First-principles data

| Crystal | Symmetry | Theory | Remark | Energy of mixing from Au8CuSn2 and Ag8CuSn2 in the C2/m structure [meV/atom] |
|---|---|---|---|---|
| AgAu7CuSn2 | No. 8 | r2SCAN+SOC | doubtful: it includes the strain energy of another functional's geometry | -15.90 |
| Ag5Au3CuSn2 | No. 8 | PET-OMat-S (machine-learned potential) | doubtful: the cell and its end members may not have kept one structure | 10.56 |